Calculated properties

monoclinic Sr₂ScSbO₆, (010) facet, t_film = 11.4 Å
functional: HSE06 hybrid DFT
average nearest-neighbor distance ⟨dNN⟩: 2.053 Å
film thickness (nucleus to nucleus): 10.53 Å
minimum nearest-neighbour distance: 1.870 Å

Y₂CuAs₂, (11-20) slab, slab thickness of about 8 Å, indexed in the ordered cell, Cu atoms nearest the surface replaced with Ag
functional: DFT (PBEsol)
average nearest-neighbor distance ⟨dNN⟩: 2.637 Å
vertical height h between the lowest and highest atoms: 6.939 Å
nearest-neighbour separation between a substitutional atom and the host film: 2.561 Å

Hf₄IrAu (P4/mmm, tetragonal), (110) facet, t_film = 6.8 Å
functional: r2SCAN meta-GGA
average nearest-neighbor distance ⟨dNN⟩: 2.794 Å
film thickness (nucleus to nucleus): 4.557 Å
minimum nearest-neighbour distance: 2.705 Å

Cs₂KRhCl₆ (Fm-3m, cubic), (110) facet, t_film = 7.4 Å
functional: HSE06 hybrid DFT
average nearest-neighbor distance ⟨dNN⟩: 2.639 Å
film thickness (nucleus to nucleus): 6.553 Å
minimum nearest-neighbour distance: 2.314 Å

Li2CdGe (Fm-3m), (110) surface, 6.7 Å film
functional: r2SCAN meta-GGA
average nearest-neighbor distance ⟨dNN⟩: 2.686 Å
film thickness (nucleus to nucleus): 4.846 Å
minimum nearest-neighbour distance: 2.657 Å

Ga₄AlP₃As₂ (R3m, rhombohedral), (11-20) facet, t_film = 3.9 Å
functional: HSE06 hybrid DFT
average nearest-neighbor distance ⟨dNN⟩: 2.316 Å
film thickness (nucleus to nucleus): 2.575 Å
minimum nearest-neighbour distance: 2.287 Å

Ta₂Ru₅As (Pbam, orthorhombic), (100) facet, t_film = 5.4 Å
functional: r2SCAN meta-GGA
average nearest-neighbor distance ⟨dNN⟩: 2.532 Å
film thickness (nucleus to nucleus): 4.227 Å
minimum nearest-neighbour distance: 2.456 Å

Ba₂SrMg (P4mm, tetragonal), (110) facet, t_film = 6.0 Å
functional: r2SCAN meta-GGA
average nearest-neighbor distance ⟨dNN⟩: 3.718 Å
film thickness (nucleus to nucleus): 3.221 Å
minimum nearest-neighbour distance: 3.425 Å

Hf6In2N (P-3m1), (0001) surface, 5.1 Å film
functional: r2SCAN meta-GGA
average nearest-neighbor distance ⟨dNN⟩: 2.397 Å
film thickness (nucleus to nucleus): 2.709 Å
minimum nearest-neighbour distance: 2.183 Å

WMo4Ge10 (Fmmm), (001) surface, 11.7 Å film
functional: r2SCAN meta-GGA
average nearest-neighbor distance ⟨dNN⟩: 2.592 Å
film thickness (nucleus to nucleus): 9.507 Å
minimum nearest-neighbour distance: 2.546 Å

HfSeTe (F-43m, cubic), (001) facet, t_film = 10.9 Å
functional: r2SCAN meta-GGA
average nearest-neighbor distance ⟨dNN⟩: 2.679 Å
film thickness (nucleus to nucleus): 8.899 Å
minimum nearest-neighbour distance: 2.551 Å

NiCuAl₂ (Fm-3m, cubic), (110) facet, t_film = 8.2 Å
functional: r2SCAN meta-GGA
average nearest-neighbor distance ⟨dNN⟩: 2.471 Å
film thickness (nucleus to nucleus): 6.311 Å
minimum nearest-neighbour distance: 2.414 Å

ScGaN2 (Cm), (010) surface, 6.7 Å film
functional: HSE06 hybrid DFT
average nearest-neighbor distance ⟨dNN⟩: 1.919 Å
film thickness (nucleus to nucleus): 5.235 Å
minimum nearest-neighbour distance: 1.817 Å

MnFe₂Ni₃ (C2/m, monoclinic), (100) facet, t_film = 3.7 Å
functional: r2SCAN meta-GGA
average nearest-neighbor distance ⟨dNN⟩: 2.331 Å
film thickness (nucleus to nucleus): 2.458 Å
minimum nearest-neighbour distance: 2.280 Å

Sc₂Ti₂CBi₂ (I4/mmm, tetragonal), (001) facet, t_film = 14.9 Å
functional: r2SCAN meta-GGA
average nearest-neighbor distance ⟨dNN⟩: 2.420 Å
film thickness (nucleus to nucleus): 12.14 Å
minimum nearest-neighbour distance: 2.136 Å

RbNa₂AuO₂ (Pnnm, orthorhombic), (100) facet, t_film = 11.2 Å
functional: HSE06 hybrid DFT
average nearest-neighbor distance ⟨dNN⟩: 2.203 Å
film thickness (nucleus to nucleus): 9.453 Å
minimum nearest-neighbour distance: 1.979 Å

BaCuAs (I4₁md, tetragonal), (100) facet, t_film = 11.0 Å
functional: r2SCAN meta-GGA
average nearest-neighbor distance ⟨dNN⟩: 2.689 Å
film thickness (nucleus to nucleus): 9.400 Å
minimum nearest-neighbour distance: 2.297 Å

GaAl₂Te₃ (C2/m, monoclinic), free-standing 2D crystal, 1L
functional: r²SCAN+D3(BJ)
average nearest-neighbor distance ⟨dNN⟩: 2.574 Å
vertical height h between the lowest and highest atoms: 5.479 Å
unit cell dimension a: 4.088 Å
b: 23.75 Å

CaNbBi2O8 (Cmmm), (010) surface, 7.1 Å film
functional: r2SCAN meta-GGA
average nearest-neighbor distance ⟨dNN⟩: 2.036 Å
film thickness (nucleus to nucleus): 6.705 Å
minimum nearest-neighbour distance: 1.850 Å

Pb₃SnSe₄ (I4/mmm, tetragonal), (100) facet, t_film = 15.2 Å
functional: r2SCAN meta-GGA
average nearest-neighbor distance ⟨dNN⟩: 2.927 Å
film thickness (nucleus to nucleus): 12.20 Å
minimum nearest-neighbour distance: 2.824 Å

RuRhTe4 (P21/c), (001) surface, 12.8 Å film
functional: r2SCAN meta-GGA
average nearest-neighbor distance ⟨dNN⟩: 2.614 Å
film thickness (nucleus to nucleus): 11.36 Å
minimum nearest-neighbour distance: 2.515 Å

fcc Ni, (110) facet, t_film = 4.9 Å
functional: DFT (PBEsol)
average nearest-neighbor distance ⟨dNN⟩: 2.383 Å
film thickness (nucleus to nucleus): 3.478 Å
minimum nearest-neighbour distance: 2.383 Å

BaZnOS (Pca21), (110) surface, 10.2 Å film
functional: HSE06 hybrid DFT
average nearest-neighbor distance ⟨dNN⟩: 2.213 Å
film thickness (nucleus to nucleus): 8.817 Å
minimum nearest-neighbour distance: 1.901 Å

HfMoO4 (Cmmm), (100) surface, 6.7 Å film
functional: r2SCAN meta-GGA
average nearest-neighbor distance ⟨dNN⟩: 1.952 Å
film thickness (nucleus to nucleus): 6.214 Å
minimum nearest-neighbour distance: 1.860 Å